Simulation summary

Calculations on Ti3SnO8 [P3m1] with HSE06 (remark: doubtful: it includes the strain energy of another functional's geometry) yield an E<sub>mix</sub> (ref. TiO<sub>2</sub> and SnO<sub>2</sub>, both P63/mmc) of -11.67 meV atom⁻¹.
Calculations on monoclinic Hf<sub>5</sub>C<sub>2</sub>N<sub>3</sub> [C2/m, No. 12] with PBE yield a unit-cell edge length a of 5.623 Å, a length of lattice vector b of 3.244 Å and a length of lattice vector c of 13.33 Å.
With LDA, we obtain for a neutral sulfur-on-molybdenum antisite in hexagonal titanium molybdenum sulfide TiMoS<sub>4</sub> [P-6m2, No. 187] (24-atom cell) a DOS near E<sub>F</sub> (about ±0.4 eV) of 0.387 states/eV per atom.
With PBE, we obtain for monoclinic palladium nickel telluride PdNiTe<sub>4</sub> [C2/m, No. 12] a shortest nearest-neighbor distance of 2.593 Å.
Calculations on germanium incorporated on the aluminum sublattice (site 5 of 8) in monoclinic ordered AlP<sub>0.75</sub>As<sub>0.25</sub> [Pm, No. 6] (12.5% Ge) with PBEsol yield a theoretical widest band gap in the vicinity of the Fermi level of 0.970 eV and a theoretical highest occupied to lowest unoccupied eigenvalue gap of 0.000 eV.
With PBE0+D3(BJ), we obtain for a (100)-oriented monoclinic ordered Sc<sub>0.6</sub>In<sub>0.4</sub>N surface [C2/m, No. 12] (9.2 Å film) a workfunction of 5.32 eV.
Calculations on the (001) surface of GeSiN2O [P21] (19.2 Å film) with LDA yield an ionisation energy of 6.84 eV.
Calculations on a neutral O vacancy (site 3 of 4) in Si3GeO8 [C2] (48-atom cell) with PBEsol yield an average outward relaxation of the first-neighbor shell around the defect of -0.276 Å and a largest host-atom relaxation distance of 0.923 Å.